According to rev-vdW-DF2, B2 Ba1 F8 (C2/m) has a density of 3.68 g/cm³ and an energy above competing phases of -75 meV/atom.
At the harmonic phonons in HSE06 (as a correction to r²SCAN's) level, B6 Ga1 O18 Sr6 Y1 (R$\bar{3}$) shows a root-mean-square displacement of Sr along one axis at 298 K by HSE06 of 0.087 Å and a mean frequency of Sr's vibrations by HSE06 of 133 cm⁻¹.